We ran r2SCAN+U+rVV10 shifted to the HSE06 gap on the thallium tungsten chloride Tl2WCl6 (I4/mmm) and found that its refractive index at 589 nm (across c) is 2.39 and its refractive index at 589 nm (along c) is 2.21.

We ran r2SCAN+rVV10 shifted to the HSE06 gap on SbNS (P21/c) and found that its refractive index at 589 nm (nearly perpendicular to the bc plane) is 2.19, its refractive index at 589 nm (along b) is 2.77 and its refractive index at 589 nm (at 9° from c) is 2.78.

When BaMoSbO6 (P312) is calculated with r2SCAN+U shifted to the HSE06 gap, the refractive index at 589 nm (across c) is 2.18 and the refractive index at 589 nm (along c) is 2.02.

When the strontium yttrium fluoride Sr2YF8 (P-1) is calculated with r2SCAN shifted to the HSE06 gap, the refractive index at 589 nm (at 34° from b) is 1.55, the refractive index at 589 nm (at 56° from b) is 1.57 and the refractive index at 589 nm (at 35° from c) is 1.94.

We ran r2SCAN+rVV10 shifted to the HSE06 gap on YbOBr (P4/nmm) and found that its refractive index at 589 nm (across c) is 2.07 and its refractive index at 589 nm (along c) is 1.89.

When BaYCuTe3 (Cmcm) is calculated with r2SCAN+rVV10 shifted to the HSE06 gap, the refractive index at 589 nm (along a) is 3.26, the refractive index at 589 nm (along b) is 3.18 and the refractive index at 589 nm (along c) is 3.28.

We ran r2SCAN shifted to the HSE06 gap on Rb2Zn2OS2 (C2/m) and found that its refractive index at 589 nm (at 43° from a) is 2.01, its refractive index at 589 nm (at 11° from c) is 2.05 and its refractive index at 589 nm (along b) is 2.13.

When the barium strontium magnesium telluride BaSrMgTe3 (Pnma) is calculated with r2SCAN+rVV10 shifted to the HSE06 gap, the refractive index at 589 nm (along a) is 2.63, the refractive index at 589 nm (along b) is 2.62 and the refractive index at 589 nm (along c) is 2.63.